Calculated properties

## Sc₂As (scandium arsenide) [P4/nmm, #129], (001) face, 7.4 Å film
HSE06 results
remark: doubtful: it includes the strain energy of another functional's geometry
surface energy: 1.16 J m⁻²

## Zn₆CdSe₃Te₄ [R3m, #160], neutral tellurium vacancy defect (Vac(Te)) (site 4 of 4), 42-atom cell, from the pure elements
HSE06 results
defect formation enthalpy ΔH_f: 3.35 eV

## Ti₅In₆ intermetallic [C2/m, #12], vanadium substituting for titanium (site 2 of 3), 1 in 15
PBEsol results
remark: doubtful
total magnetization of the cell: 1.957 Bohr magnetons
largest on-site spin moment: 1.707 Bohr magnetons

## TeSe2 [C2], sheet, 5 layers
r2SCAN+D3(BJ) results
effective mass of electrons: 0.23 mₑ

## IrPd3Ni4Si8 [Cm], neutral Ni vacancy (site 2 of 3), 32-atom cell, from the pure elements
HSE06 results
remark: doubtful: it includes the strain energy of another functional's geometry
defect formation enthalpy ΔH_f: 2.32 eV

## W2Mo7Pt3 [Pm], Zr substituting for W (site 2 of 2), 1 in 4
HSE06 results
substitutional energy: -0.67 eV

## GaSiO₃ [P3̄1m, #162], (112̄0) face, 7.0 Å film
HSEsol results
electron affinity (EA): 3.56 eV

## pyrite-type PdN2 [Pa-3], Cr substituting for Pd, 1 in 16
MS-B86bl results
remark: doubtful: it includes the strain energy of another functional's geometry
substitutional energy: -1.49 eV